First-principles data

- Sc<sub>4</sub>BiSe<sub>3</sub> [Pmmm, orthorhombic], neutral antisite Bi on the Sc sublattice (BiSc) (site 3 of 3), cell size N<sub>atoms</sub> = 32: hybrid DFT (HSE06) near-Fermi-level density of states (DOS, window half-width ≈ 0.4 eV) 0.440 states/eV per atom
- HfNi<sub>2</sub>Si<sub>3</sub> [C2/m, monoclinic], neutral C interstitial (C<sub>i</sub>), cell size N<sub>atoms</sub> = 48: DFT-PBEsol near-Fermi-level density of states (DOS, window half-width ≈ 0.4 eV) 0.339 states/eV per atom
- MoPd6Zn [P4/mmm]: GAM near-Fermi-level density of states (DOS, window half-width ≈ 0.4 eV) 0.715 states/eV per atom
- Ta<sub>8</sub>Ir [I4/mmm, tetragonal], neutral Ta vacancy (VTa) (8-fold site), cell size N<sub>atoms</sub> = 27: HSEsol near-Fermi-level density of states (DOS, window half-width ≈ 0.4 eV) 0.733 states/eV per atom
- Ir<sub>3</sub>InAl<sub>2</sub> [P4/mmm, tetragonal]: r2SCAN+SOC (remark: doubtful) near-Fermi-level density of states (DOS, window half-width ≈ 0.4 eV) 0.240 states/eV per atom
- PtNi<sub>5</sub>Al<sub>6</sub> [P4/mmm, tetragonal], neutral Al vacancy (VAl) (site 3 of 3), cell size N<sub>atoms</sub> = 48: DFT-PBEsol near-Fermi-level density of states (DOS, window half-width ≈ 0.4 eV) 0.447 states/eV per atom
- Y2Co2Ga [C2/m], Pb substituting for Ga, 1 in 6: DFT-PBEsol near-Fermi-level density of states (DOS, window half-width ≈ 0.4 eV) 0.988 states/eV per atom, spin polarisation in the vicinity of the Fermi level -15.33 %, maximum local spin moment 0.640 μ_B
- Be17Ta2 [R-3m], neutral Be vacancy (12-fold site), 38-atom cell: DFT (r2SCAN) near-Fermi-level density of states (DOS, window half-width ≈ 0.4 eV) 0.182 states/eV per atom
- tantalum diselenide (TaSe<sub>2</sub>) [P-6m2, hexagonal], P dopant on a Se site (PSe) (site 1 of 4), 1 in every 24 substituted: r2SCAN+D3(BJ) near-Fermi-level density of states (DOS, window half-width ≈ 0.4 eV) 0.634 states/eV per atom
- V<sub>3</sub>B<sub>2</sub> [P4/mbm, tetragonal], Ag dopant on a vanadium site (Ag<sub>V</sub>) (6-fold site), 1 in every 18 substituted: DFT (r2SCAN) near-Fermi-level density of states (DOS, window half-width ≈ 0.4 eV) 0.417 states/eV per atom
- Ti<sub>4</sub>SbN<sub>2</sub>S [P-6m2, hexagonal], neutral Sb vacancy (VSb), cell size N<sub>atoms</sub> = 32: hybrid DFT (HSE06) (remark: doubtful: the average over energy may be far from the value at the Fermi level itself, and can even change the other way) near-Fermi-level density of states (DOS, window half-width ≈ 0.4 eV) 0.392 states/eV per atom
- Ag<sub>3</sub>Sn [Pm-3m, cubic], Li dopant on an Ag site (LiAg), 1 in every 24 substituted: hybrid DFT (HSE06) (remark: doubtful) near-Fermi-level density of states (DOS, window half-width ≈ 0.4 eV) 0.251 states/eV per atom
- scandium monotelluride (ScTe) [P6<sub>3</sub>/mmc, hexagonal]: DFT (r2SCAN) near-Fermi-level density of states (DOS, window half-width ≈ 0.4 eV) 0.664 states/eV per atom
- CaZn<sub>3</sub>Ge<sub>2</sub> [C2/m, monoclinic]: vdW-DF2 near-Fermi-level density of states (DOS, window half-width ≈ 0.4 eV) 0.229 states/eV per atom
- HfPo [P6<sub>3</sub>/mmc, hexagonal], neutral Po vacancy (VPo), cell size N<sub>atoms</sub> = 36: EV93 near-Fermi-level density of states (DOS, window half-width ≈ 0.4 eV) 0.611 states/eV per atom
- Cu<sub>3</sub>SbTe<sub>4</sub> [I-42m, tetragonal]: optB88-vdW near-Fermi-level density of states (DOS, window half-width ≈ 0.4 eV) 0.408 states/eV per atom
- Mg3Ir2PtIn3 [P-62m]: DFT (r2SCAN) near-Fermi-level density of states (DOS, window half-width ≈ 0.4 eV) 0.400 states/eV per atom
- MgWRh<sub>6</sub> [P4/mmm, tetragonal]: HISS near-Fermi-level density of states (DOS, window half-width ≈ 0.4 eV) 0.456 states/eV per atom
- Nb<sub>3</sub>Mo<sub>2</sub>Ru [Cmmm, orthorhombic]: DFT-PBEsol near-Fermi-level density of states (DOS, window half-width ≈ 0.4 eV) 0.584 states/eV per atom, G<sub>H</sub> 97.19 GPa, E<sub>Hill</sub> 257.0 GPa, Voigt-Reuss-Hill Poisson ratio ν<sub>VRH</sub> 0.322, longitudinal wave velocity of the polycrystalline aggregate 6.126 km/s, S-wave velocity of the polycrystalline material 3.137 km/s
- SrSb<sub>2</sub> [P2<sub>1</sub>/m, monoclinic]: hybrid DFT (HSE06) near-Fermi-level density of states (DOS, window half-width ≈ 0.4 eV) 0.160 states/eV per atom
- Co2ZrSi2 [I4/mmm], Ag substituting for Zr, 1 in 5: BEEF-vdW near-Fermi-level density of states (DOS, window half-width ≈ 0.4 eV) 0.568 states/eV per atom
- NaMoO<sub>2</sub> [P-1, triclinic], neutral antisite Mo on the Na sublattice (MoNa) (site 2 of 2), cell size N<sub>atoms</sub> = 32: DFT-PBEsol near-Fermi-level density of states (DOS, window half-width ≈ 0.4 eV) 0.285 states/eV per atom
- Cr<sub>3</sub>N<sub>2</sub> [R-3c, rhombohedral]: DFT-PBEsol near-Fermi-level density of states (DOS, window half-width ≈ 0.4 eV) 0.998 states/eV per atom
- SrZn<sub>3</sub>Sb<sub>3</sub> [R-3, rhombohedral], Pb dopant on a Sb site (PbSb), 1 in every 12 substituted: mBEEF near-Fermi-level density of states (DOS, window half-width ≈ 0.4 eV) 0.350 states/eV per atom
- BaMoO<sub>3</sub> [P6<sub>3</sub>/mmc, hexagonal], Sc dopant on a Mo site (ScMo), 1 in every 8 substituted: DFT-PBEsol near-Fermi-level density of states (DOS, window half-width ≈ 0.4 eV) 0.371 states/eV per atom
- Co2FeAl [Fm-3m], Cu substituting for Co, 1 in 16: HISS near-Fermi-level density of states (DOS, window half-width ≈ 0.4 eV) 0.292 states/eV per atom, spin polarisation in the vicinity of the Fermi level -11.68 %, net μ<sub>spin</sub> per cell 42.66 μ_B, maximum local spin moment 3.287 μ_B
- ZrSeTe [Cm, monoclinic], As dopant on a Te site (AsTe) (site 1 of 4), 1 in every 12 substituted: SG4 near-Fermi-level density of states (DOS, window half-width ≈ 0.4 eV) 0.227 states/eV per atom
- Zr<sub>4</sub>Zn<sub>2</sub>In<sub>5</sub> [P2/m, monoclinic]: DFT-PBEsol near-Fermi-level density of states (DOS, window half-width ≈ 0.4 eV) 0.475 states/eV per atom
- NbNi<sub>2</sub>Al [P6<sub>3</sub>/mmc, hexagonal], Cd dopant on an Al site (CdAl), 1 in every 8 substituted: hybrid DFT (HSE06) (remark: doubtful: the average over energy may be far from the value at the Fermi level itself, and can even change the other way) near-Fermi-level density of states (DOS, window half-width ≈ 0.4 eV) 0.350 states/eV per atom
- MnB2 [P6/mmm], Si substituting for Mn, 1 in 8: DFT-PBEsol (remark: not the ground state) near-Fermi-level density of states (DOS, window half-width ≈ 0.4 eV) 0.428 states/eV per atom, spin polarisation in the vicinity of the Fermi level -4.63 %, net μ<sub>spin</sub> per cell 12.42 μ_B, maximum local spin moment 2.094 μ_B
- Mg3Au12In [P4/mmm], Cd substituting for Au (site 4 of 5), 1 in 24: DFT (r2SCAN) near-Fermi-level density of states (DOS, window half-width ≈ 0.4 eV) 0.310 states/eV per atom
- BaPdCu<sub>5</sub>P<sub>2</sub> [P4/mmm, tetragonal]: hybrid DFT (HSE06) near-Fermi-level density of states (DOS, window half-width ≈ 0.4 eV) 0.174 states/eV per atom